Q: What does PBEsol give for SrNb4O6 [#123]?
A: The atomic volume is 13 A^3/atom.

Q: What does r2SCAN give for RbTi2OSe2 [P4/mmm]?
A: The largest local moment is 0.67 Bohr magnetons, the magnetization is 0.00 T, the magnitude of the spin polarization at the Fermi level is 0.00 % and the energy by which FM order is favored over the best competing order is -31 meV per magnetic atom.

Task: estimate the r2SCAN result for Cs2HfF6 [P-3m1].
Answer: crystallographic density D_x 5.27 g/cm3, formation energy ΔE_cp relative to the most competing phases -43 meV per atom and E_coh per atom 5.16 eV per atom

Q: What does r2SCAN give for ScMoN2 [#62]?
A: The crystallographic density D_x is 6.58 g/cm3, the E_coh per atom is 6.17 eV per atom and the density of states at the Fermi energy is 0.061 per eV per atom.